Simulation summary

CeSb (Fm-3m), (110) surface, 11.1 Å film / DFT-HSE06 (remark: doubtful: it includes the strain energy of another functional's geometry) / surface energy per unit area: 1.04 J/m²
hexagonal LaMn3Ge2(10-10) surface (P63/mmc), 10.5 Å thin film / DFT-HSE06 (remark: doubtful: it includes the strain energy of another functional's geometry) / surface energy per unit area: 0.66 J/m²
Pt2Al (Pnma), (100) surface, 10.8 Å film / MEAM (force field) / surface energy per unit area: 1.93 J/m²
rhombohedral ZnInAsSe(11-20) surface (R3m), 4.2 Å thin film / DFT-HSE06 / surface energy per unit area: 0.34 J/m²
trigonal HgSnS(11-20) surface (P3m1), 7.9 Å thin film / HSE12 (remark: doubtful: it includes the strain energy of another functional's geometry) / surface energy per unit area: 0.02 J/m²
cubic MnRu2Sn(110) surface (Fm-3m), 8.7 Å thin film / DFT-r2SCAN (remark: not the ground state) / surface energy per unit area: 1.92 J/m²
monoclinic Hf2CoNi6(001) surface (C2/m), 17.8 Å thin film / PET-OMat-S (machine-learned potential) / surface energy per unit area: 2.18 J/m²
tetragonal Pd7InSb2(100) surface (I4/mmm), 6.0 Å thin film / DFT-r2SCAN / surface energy per unit area: 1.16 J/m²
tetragonal CaCo2Sb2(101) surface (I4/mmm), 11.8 Å thin film / DFT-HSE06 (remark: doubtful: it includes the strain energy of another functional's geometry) / surface energy per unit area: 0.13 J/m²
cubic MgYNiCu(110) surface (F-43m), 11.4 Å thin film / WC (remark: doubtful: it includes the strain energy of another functional's geometry) / surface energy per unit area: 1.18 J/m²
Cd2Hg2STe3 (Cm), (010) surface, 11.2 Å film / Stillinger-Weber (force field) / surface energy per unit area: 0.53 J/m²
monoclinic RhAg2F8(100) surface (C2/m), 9.6 Å thin film / DFT-r2SCAN (remark: doubtful: the cells may be in different spin or electronic states, so their differences needn't come from the stated change) / surface energy per unit area: 0.31 J/m²
IrRhNi2Al4 (P4/mmm), (110) surface, 6.2 Å film / DFT-r2SCAN / surface energy per unit area: 1.86 J/m²
monoclinic Sc5HfN6(010) surface (C2/m), 9.5 Å thin film / DFT-r2SCAN / surface energy per unit area: 2.88 J/m²
tetragonal Cr3Ru(110) surface (P4/mmm), 8.0 Å thin film / DFT-r2SCAN (remark: doubtful) / surface energy per unit area: 2.42 J/m²
monoclinic InGa2As3(100) surface (C2), 18.4 Å thin film / SG4 (remark: doubtful: it includes the strain energy of another functional's geometry) / surface energy per unit area: 0.58 J/m²
MgCdHg3Te5 (Imm2), (010) surface, 4.6 Å film / PET-OMAD-S (machine-learned potential) / surface energy per unit area: 0.19 J/m²
trigonal Cu2Al3(11-20) surface (P-3m1), 8.2 Å thin film / DFT-PBEsol / surface energy per unit area: 1.13 J/m²
hexagonal CrIr5(10-10) surface (P-62m), 12.2 Å thin film / DFT-PBEsol / surface energy per unit area: 3.74 J/m²
cubic Cs2NaAlF6(110) surface (Fm-3m), 12.1 Å thin film / PBEsol+D3 (remark: doubtful: it includes the strain energy of another functional's geometry) / surface energy per unit area: 0.61 J/m²
tetragonal HfZr2Zn3(110) surface (P4/mmm), 9.3 Å thin film / DFT-PBEsol / surface energy per unit area: 1.93 J/m²
orthorhombic CrMnSb2O8(100) surface (Cmmm), 9.6 Å thin film / r2SCAN+rVV10 (remark: not the ground state; doubtful: it includes the strain energy of another functional's geometry) / surface energy per unit area: 1.95 J/m²
orthorhombic Mn2HfWO8(010) surface (Cmmm), 10.5 Å thin film / DFT-PBEsol (remark: not the ground state) / surface energy per unit area: 0.28 J/m²
tetragonal Ti8In(001) surface (I4/mmm), 3.9 Å thin film / HISS (remark: doubtful: it includes the strain energy of another functional's geometry) / surface energy per unit area: 1.77 J/m²
orthorhombic WPd2(100) surface (Immm), 5.5 Å thin film / DFT-PBEsol / surface energy per unit area: 2.47 J/m²
PdPtSb2 (P-3m1), (10-10) surface, 3.6 Å film / PET-OMat-S (machine-learned potential) / surface energy per unit area: 0.58 J/m²
tetragonal ZrTa2N(100) surface (P4/nmm), 8.2 Å thin film / DFT-HSE06 (remark: doubtful: it includes the strain energy of another functional's geometry) / surface energy per unit area: 2.71 J/m²
tetragonal CoSn4(001) surface (I41/acd), 5.8 Å thin film / DFT-PBEsol / surface energy per unit area: 0.59 J/m²
monoclinic Ba2V2O7(110) surface (C2/m), 12.3 Å thin film / vdW-DF3-opt2 (remark: doubtful: it includes the strain energy of another functional's geometry) / surface energy per unit area: 0.46 J/m²
monoclinic Cu2HgSiS3Se(010) surface (Cm), 15.5 Å thin film / MS0 (remark: doubtful: it includes the strain energy of another functional's geometry) / surface energy per unit area: 0.38 J/m²
cubic CuSnSb(110) surface (F-43m), 4.6 Å thin film / WC (remark: doubtful: it includes the strain energy of another functional's geometry) / surface energy per unit area: 0.53 J/m²
tetragonal Ba4SbTe2Cl(100) surface (I4/mmm), 10.3 Å thin film / MACE-MPA-0 (machine-learned potential) / surface energy per unit area: 0.25 J/m²